Compound; Symmetry; Method; Shear elastic modulus [GPa]; Young's modulus (Y) [GPa]
CsDyZnSe3; Cmcm; r2SCAN+rVV10; 20; 48
Ni2CrTh4N7; Immm; r2SCAN+rVV10; 112; 286
Ta19Pt3Zn8; Cm; r2SCAN meta-GGA; 80; 210
Cs2Cu2SnS4; Fddd; r2SCAN meta-GGA; 8; 20
MgCr3N4; Pm-3m; r2SCAN meta-GGA; 187; 450
Co5Ga; C2/m; r2SCAN meta-GGA; 77; 203
Hg2In8SnSe3S13; R3m; r2SCAN+rVV10; 22; 60
Ca3InAs3; Pnma; r2SCAN+rVV10; 31; 78
Mn5Si2; P41212; r2SCAN meta-GGA; 77; 181
Ba3Al12Se20; Pmn21; r2SCAN meta-GGA; 18; 45
SrCa3Y2Hf8Cu3Te6; I4/mmm; r2SCAN meta-GGA; 33; 85
W3Te2Se4; C2/m; r2SCAN+rVV10; 25; 64
HfV26C27; Fm-3m; DFT (PBEsol); 222; 541
Fe12SiO(OH)26; Cm; r2SCAN+U+rVV10; 11; 28
YPd2In; I4/mmm; r2SCAN meta-GGA; 33; 91
Ni4In2RhSbO12; R3; r2SCAN meta-GGA; 72; 191
(CO2)(SO2F2); P-421m; r2SCAN+rVV10; 7; 17
RbBi2; P63/mmc; r2SCAN+rVV10; 11; 30
Rb2MgZn2Si2H12; R-3m; r2SCAN meta-GGA; 6; 15
Pd4Au2Hg2Sb; Cmmm; r2SCAN meta-GGA; 20; 56
ReOs3; P63/mmc; DFT (PBEsol); 274; 677
Ta2TeSe2; P21/m; r2SCAN meta-GGA; 45; 112
Ba3NiScSiO4; P4/nmm; r2SCAN+rVV10; 42; 109
Zr8ON8; R3m; r2SCAN meta-GGA; 120; 305